Calculations on a film with its surfaces parallel to the (001) planes of intermetallic MoRu<sub>6</sub> (~12 Å thick ({210} of the parent cubic lattice)) with HISS yield an electronic density of states near the Fermi level (within about 0.2 eV) of 0.725 states/eV per atom.

Calculations on Li substituting for Pb (site 2 of 2) in Pb3CdTe4 [Cmmm] (1 in 12) with HSE (remark: doubtful: it includes the strain energy of another functional's geometry) yield a ΔE<sub>sub</sub> of -0.38 eV.

Calculations on a copper-for-manganese substitution (Cu_Mn) in MnWO4 [P-1] (1 of 6 replaced) with GGA-PBEsol yield a cell parameter a of 4.689 Å, a unit-cell edge length b of 5.556 Å, a lattice parameter c of 5.553 Å, a mean distance between the dopant and its 6 nearest neighbours of 2.147 Å and a ΔV/V (per-atom volumes) of -0.325 %.

With HSE, we obtain for the (001) surface of AgCu3 [Imma] (14.7 Å film) (remark: doubtful: it includes the strain energy of another functional's geometry) a surface formation energy of 0.92 J m-2.

With LDA, we obtain for a neutral Se vacancy (VSe) (site 6 of 6) in a sheet of Pt<sub>2</sub>SSe<sub>3</sub> (36-atom simulation cell, with respect to the elemental phases) (remark: doubtful: it includes the strain energy of another functional's geometry) a formation energy E<sub>f</sub> of 2.15 eV.

Calculations on monoclinic intermetallic Pd<sub>3</sub>AuSn [C2/c, no. 15] with GGA-PBEsol yield a lowest optical-branch frequency at the BZ center (negative for an imaginary mode) of 40.04 cm-1.

With SOGGA, we obtain for a triclinic NaSO<sub>4</sub>(0 0 1) slab [P-1, no. 2] (5.8 Å thick) an electron affinity χ of 2.54 eV.

With mBEEF, we obtain for cubic KNaLiRhH<sub>6</sub> [F-43m, no. 216] a theoretical E<sub>g</sub> of 3.36 eV.

With HSE, we obtain for a substitutional vanadium impurity at the Ti site in MoSi2-type Ti<sub>2</sub>Pd (dopant: V, 5.56%) (remark: doubtful: the average over energy may be far from the value at the Fermi level itself, and can even change the other way) an electronic density of states near the Fermi level (within about 0.4 eV) of 0.509 states/eV per atom.

With HSE, we obtain for Na substituting for W in WRh3 [P63/mmc] (1 in 6) an electronic density of states near the Fermi level (within about 0.4 eV) of 0.518 states/eV per atom.

Calculations on Sc3BiTe2 [Immm] with optB86b-vdW yield an electronic density of states near the Fermi level (within about 0.2 eV) of 0.676 states/eV per atom.

With MS1, we obtain for a tetragonal intermetallic FePt<sub>4</sub>Pd<sub>4</sub>(1 1 0) slab [I4/mmm, no. 139] (11.6 Å thick) an electronic density of states near the Fermi level (within about 0.2 eV) of 1.008 states/eV per atom, an electron spin polarization in an energy window around E<sub>F</sub> of -5.74 % and a maximum local spin moment of 3.508 μB.

Calculations on a (1 0 0) slab of tetragonal strontium gold copper germanide (SrAuCuGe<sub>2</sub>) [I-4m2, no. 119] (4.3 Å thick) with HSEsol yield an electronic density of states near the Fermi level (within about 0.2 eV) of 0.542 states/eV per atom.

With optB88-vdW, we obtain for a film with its surfaces parallel to the (0001) planes of intermetallic Fe<sub>2</sub>Co<sub>3</sub> (approx. thickness: 8 Å, orientation: {111} (parent cubic basis), substitution: Mn for outermost Co) a total magnetic moment per atom of 2.47 Bohr magnetons per atom.

With HSE, we obtain for a film with its surfaces parallel to the (10-10) planes of vanadium molybdenum silicide (VMoSi) (~12 Å thick, indexed on the ordered crystal's axes, outermost V replaced by Nb) a work function Φ of 4.65 eV.

With GGA-PBEsol, we obtain for a rhombohedral intermetallic PtAgCu<sub>5</sub>Al(11-20) slab [R3m, no. 160] (6.2 Å thick) (remark: doubtful) an electronic density of states near the Fermi level (within about 0.2 eV) of 0.363 states/eV per atom.

With HSEsol, we obtain for LaY2Mn4Sn4 [Immm] (remark: doubtful: it includes the strain energy of another functional's geometry) a mixing energy relative to La<sub>3</sub>Mn<sub>4</sub>Sn<sub>4</sub> and Y<sub>3</sub>Mn<sub>4</sub>Sn<sub>4</sub> in the Immm structure of -13.61 meV atom⁻¹.

With r²SCAN, we obtain for a neutral Mo vacancy (VMo) (site 2 of 2) in tetragonal intermetallic Ta<sub>3</sub>Mo<sub>2</sub> [P4/mmm, no. 123] (40 atoms per supercell) an electronic density of states near the Fermi level (within about 0.4 eV) of 0.876 states/eV per atom.

With vdW-DF, we obtain for a (1 0 0) slab of tetragonal strontium palladium silver arsenide (SrPdAgAs<sub>2</sub>) [P4/nmm, no. 129] (8.8 Å thick) (remark: doubtful: it includes the strain energy of another functional's geometry) a surface formation energy of 0.77 J m-2.

With r2SCAN+rVV10, we obtain for a hexagonal intermetallic ScZr<sub>3</sub>In<sub>3</sub>(0001) slab [P6<sub>3</sub>/m, no. 176] (9.8 Å thick) a surface formation energy of 1.42 J m-2.

With r²SCAN, we obtain for a substitutional W impurity at the Hf site (WHf) (site 1 of 4) in trigonal titanium hafnium niobium carbide (TiHf<sub>4</sub>NbC<sub>6</sub>) [P3m1, no. 156] (on 1 of 16 sublattice sites) (remark: doubtful) a ΔE<sub>sub</sub> of 1.95 eV.

Calculations on a neutral Se vacancy (VSe) in tetragonal barium bismuth selenide (Ba<sub>4</sub>BiSe<sub>2</sub>) [I4<sub>1</sub>/amd, no. 141] (28-atom simulation cell, with respect to the elemental phases) with r2SCAN+SOC yield a formation energy E<sub>f</sub> of 4.93 eV.

Calculations on the (0001) surface of TaW2Mo2 [R-3m] (4.6 Å film) with r²SCAN yield a work function Φ of 3.87 eV.

With MS-B86bl, we obtain for the (010) surface of SrSnS2 [Pmn21] (11.8 Å film) an electron affinity χ of 1.85 eV.